Computed values

ZnBeSi<sub>2</sub>N<sub>4</sub> (space group I-4) (face: (1 1 0), atoms: as cut) was studied in a search for surface states (r2SCAN), where its calculated part of the gap that surface states fill equals 2.92 eV, its calculated reach of filled surface states into the gap equals 1.04 eV and its calculated reach of empty surface states into the gap equals 1.88 eV.
Within a search for surface states (r2SCAN+rVV10), ordered Hg<sub>0.5</sub>Cd<sub>0.25</sub>Zn<sub>0.25</sub>S (space group I-4) (remark: may differ on a face or cut of like energy) is found to have a calculated part of the gap that surface states fill of 0.06 eV, a calculated reach of filled surface states into the gap of 0.06 eV and a calculated reach of empty surface states into the gap of 0.00 eV.
Within a search for surface states (r2SCAN), orthorhombic magnesium silicon nitride (space group Pna2<sub>1</sub>) (face: (0 1 0)) is found to have a calculated part of the gap that surface states fill of 1.18 eV, a calculated reach of filled surface states into the gap of 0.18 eV and a calculated reach of empty surface states into the gap of 0.99 eV.
Within a search for surface states (r2SCAN+rVV10), Ag<sub>2</sub>HgSnSe<sub>3</sub>S (space group P1) (remark: a learned potential puts a cut that couldn't be used 0.11 J/m² lower; a narrow gap among heavy atoms, without spin-orbit coupling) is found to have a calculated part of the gap that surface states fill of 0.19 eV, a calculated reach of filled surface states into the gap of 0.19 eV and a calculated reach of empty surface states into the gap of 0.00 eV.
ZnAlAsS (space group Pmn21) was studied in a search for surface states (r2SCAN), where its calculated part of the gap that surface states fill equals 0.07 eV, its calculated reach of filled surface states into the gap equals 0.01 eV and its calculated reach of empty surface states into the gap equals 0.06 eV.
Within a search for surface states (r2SCAN), Ti<sub>3</sub>SnO<sub>8</sub> (space group Immm) (face: (0 0 1)) is found to have a calculated part of the gap that surface states fill of 0.13 eV, a calculated reach of filled surface states into the gap of 0.00 eV and a calculated reach of empty surface states into the gap of 0.13 eV.
Ba2Sc2O5 (space group Ima2) was studied in a search for surface states (r2SCAN), where its calculated part of the gap that surface states fill equals 0.82 eV, its calculated reach of filled surface states into the gap equals 0.00 eV and its calculated reach of empty surface states into the gap equals 0.82 eV.
Within a search for surface states (r2SCAN), Al<sub>4</sub>SiC<sub>4</sub> (space group Pnma) (remark: may differ on a face or cut of like energy) is found to have a calculated part of the gap that surface states fill of 1.58 eV.
SrMg<sub>2</sub>Sb<sub>2</sub> (space group P-3m1) (face: (1 0 1), atoms: as cut) was studied in a search for surface states (r2SCAN), where its calculated part of the gap that surface states fill equals 0.00 eV, its calculated reach of filled surface states into the gap equals 0.00 eV and its calculated reach of empty surface states into the gap equals 0.00 eV.
beta-NaFeO2-type cadmium germanium nitride (face: (0 1 0)) was studied in a search for surface states (r2SCAN) (remark: may differ on a face or cut of like energy), where its calculated part of the gap that surface states fill equals 0.21 eV, its calculated reach of filled surface states into the gap equals 0.21 eV and its calculated reach of empty surface states into the gap equals 0.00 eV.
MgZrN2 (space group I41/amd) (face: (1 0 0)) was studied in a search for surface states (r2SCAN), where its calculated part of the gap that surface states fill equals 0.09 eV, its calculated reach of filled surface states into the gap equals 0.09 eV and its calculated reach of empty surface states into the gap equals 0.00 eV.
CdGaSbSe (space group R3m) was studied in a search for surface states (r2SCAN+rVV10) (remark: may differ on a face or cut of like energy), where its calculated part of the gap that surface states fill equals 0.00 eV, its calculated reach of filled surface states into the gap equals 0.00 eV and its calculated reach of empty surface states into the gap equals 0.00 eV.